Computed values

Si (Fd-3m), Ti on Si's site at the 30° Shockley partial, Burgers vector 1/6⟨112⟩, line along ⟨110⟩, glide plane (111), core structure: glide set, with its core atoms paired along the line, one defect per 15.4 Å of line by r2SCAN -> nearest-neighbour distance of Ti in the bulk, charge state 0 2.5 Å, Löwdin partial charge of Ti in the bulk for the 0 charge state 0.92 e, bulk defect relaxation volume (q = 0) 9.2 Å³
Mo (Im-3m), Ti on Mo's site at the 1/2⟨111⟩ 71° mixed dislocation, Burgers vector 1/2⟨111⟩, line along ⟨111⟩, glide plane (110), one defect per 8.1 Å of line by PBEsol -> shortest bond length of Ti at the dislocation core 2.61 Å, Löwdin atomic charge of Ti at the dislocation core 0.27 e, core-centre distance of the minimum-energy site 6.1 Å, excess Voronoi volume of the lowest-energy site, evaluated in the undecorated dislocation core -2.2 %
W (Im-3m), Ti on W's site at the 1/2⟨111⟩ screw dislocation, Burgers vector 1/2⟨111⟩, line along ⟨111⟩, one defect per 8.2 Å of line by PBEsol -> shortest bond length of Ti at the dislocation core 2.67 Å, Löwdin atomic charge of Ti at the dislocation core 0.30 e, core-centre distance of the minimum-energy site 3.0 Å, excess Voronoi volume of the lowest-energy site, evaluated in the undecorated dislocation core 1.4 %
CSi (P6₃mc), Ti_Si at the C-core 90° Shockley partial in the basal plane, 4H polytype, Burgers vector 1/3⟨1-100⟩, line along ⟨11-20⟩, glide plane (0001), core structure: glide set, with the single-period reconstruction, one defect per 12.3 Å of line by r2SCAN -> nearest-neighbor distance of Ti at the dislocation core, charge state 0 1.93 Å, Loewdin partial charge of the titanium atom at the dislocation core, for overall defect charge 0 1.12 e, distance of the lowest-energy site from the dislocation core centre, charge state 0 1.6 Å, ΔV/V (Voronoi) of its most favorable site in the clean core (q = 0) 2.7 %